We ran r²SCAN+rVV10 on a neutral As atom on Si's site in H-terminated Si(001)-(2×1) under −1.5% in-plane strain (2.29 nm² surface cell) and found that its mean As-host bond distance (As in the 6th atomic layer) is 2.41 Å, its mean length of the As atom's bonds to the host (in the ninth atomic layer) is 2.41 Å and its mean length of the As atom's bonds to the host (in the top atomic layer, without that site's H) is 2.42 Å.